Calculated properties

compound	space group	functional	remark	formation energy [eV atom⁻¹]
BiSeO	I4/mmm	HSE	doubtful: it includes the strain energy of another functional's geometry	-0.75
SnGe3Si8	P3m1	GGA-PBEsol	-	0.06
LiZrRhPb	F-43m	BLYP	-	-0.52
PbPdPt2O6	Cmmm	GAM	-	-0.40
Ba2NiSbO6	Fm-3m	r²SCAN	-	-2.07
BaMgTe2	R-3m	BLYP	doubtful: it includes the strain energy of another functional's geometry	-1.32
Ti2TaAl9	Fmmm	LDA	doubtful: it includes the strain energy of another functional's geometry	-0.40
NbAgCu4	F-43m	optPBE-vdW	-	0.12